When the Cl–Y complex (ClO–YZr) in baddeleyite (ZrO2) (charge -1, spin 1/2, on the O site with 3 Zr at a mean 2.09 Å, about C1 symmetry, nucleus: Cl with 2 Zr at 2.44 to 2.46 Å, 3 O at 2.62 to 2.75 Å and 1 Y at 2.67 Å, part of the defect, 2.46 Å from the atom with the most spin) is calculated with PBEsol on HSE06 geometries (remark: the sign means little, as η is near 1), the C_Q(³⁵Cl) is -11.5 MHz. When the Cl–Si complex (ClC–SiC) in 4H-SiC (4H polytype, charge +2, spin 1/2, on the hexagonal site of C and the quasi-cubic site of C, about Cs symmetry, nucleus: Cl with 4 Si at 2.23 to 2.54 Å, part of the defect, 2.54 Å from the atom with the most spin) is calculated with r²SCAN on HSE06 geometries, the C_Q(³⁵Cl) is 9.52 MHz and the spin-up minus spin-down electron count in the atom's Voronoi cell is 0.019 electrons.